PBEsol predicts that Nb2WRe5N12 (P321) has a shear modulus of 154 GPa and a Young's modulus of 385 GPa.
r2SCAN gives titanium tungsten oxide (TiW₂O₆) (P2₁/c) a shear modulus of 127 GPa and a Young's modulus of 330 GPa.
r2SCAN predicts that the Na-Li-Co-Al compound NaLi₈Co₁₂Al₁₅ (Cmmm) has a shear modulus of 44 GPa and a Young's modulus of 107 GPa.
r²SCAN+rVV10 predicts that InVO₂F₄ (P1̄) has a shear modulus of 38 GPa and a Young's modulus of 84 GPa.
r²SCAN+U gives YFeGe₂O₇ (P2₁/c) a shear modulus of 55 GPa and a Young's modulus of 145 GPa.
r2SCAN gives Ni₄GeSi (P6̄m2) a shear modulus of 59 GPa and a Young's modulus of 161 GPa.
r2SCAN gives tantalum vanadium nitride (Ta₃VN₄) (P6̄m2) a shear modulus of 253 GPa and a Young's modulus of 612 GPa.
r2SCAN predicts that potassium zinc hydride (K₃ZnH₅) (I4/mcm) has a shear modulus of 13 GPa and a Young's modulus of 31 GPa.